* Zr5CN4 (C2/m): PET-OMAD-S (machine-learned potential) bulk modulus K 233 GPa
* Sc2InAlN4 (R-3m): DFT-PBEsol bulk modulus K 213 GPa
* La2NbCrGe6 (P-3m1): DFT-PBEsol bulk modulus K 105 GPa
* ilmenite MgSnO3: DFT-PBE bulk modulus K 142 GPa
* RuNiSi4 (P4/mmm): PET-OMat-S (machine-learned potential) bulk modulus K 152 GPa
* Ni2AuAg (C2/m): PET-OMat-S (machine-learned potential) bulk modulus K 145 GPa
* Ga3Al3As3SbP2 (P31m): MACE-MPA-0+D3(BJ) (machine-learned potential) bulk modulus K 82 GPa
* HfGeO4 (P2/c): DFT-PBEsol bulk modulus K 183 GPa; vs lab value: HfGeO4 (I41/a): bulk modulus = 242 GPa
* cubic BaZrO3 (Pm-3m): DFT-PBEsol bulk modulus K 163 GPa
* Ga2AlBAs4 (Pm): PET-MAD-S 1.6 (machine-learned potential) bulk modulus K 76 GPa
* InGa3Sb4 (P-43m): PET-MAD-S 1.6 (machine-learned potential) bulk modulus K 46 GPa
* ordered WGe0.5Si1.5 (Imma): MACE-MPA-0 (machine-learned potential) bulk modulus K 276 GPa